Computed values

[DFT (LDA)] CdSnTe2 in R-3m, #166: density of states within about 0.2 eV of the Fermi level = 0.281 states/eV per atom, mean Fermi velocity = 5.994 10⁵ m/s
[DFT (LDA)] (101)-oriented IrZr2 surface in I4/mcm, #140, 6.4 Å film: density of states within about 0.2 eV of the Fermi level = 1.218 states/eV per atom